4H-carborundum in P63mc, #186, H interstitial next to a vanadium substitutional on Si, 4H polytype, charge -2, spin 1, on the quasi-cubic site of Si, about Cs symmetry, nucleus: Si with 4 C at 1.84 to 1.96 Å and 1 H at 1.86 Å, 2.97 Å from the atom with the most spin by PBEsol on HSE06 geometries (remark: the isotropic part lacks core polarization) → ²⁹Si isotropic hyperfine coupling constant -18.4 MHz, anisotropic ²⁹Si hyperfine constant b (A∥ = a + 2b) -0.69 MHz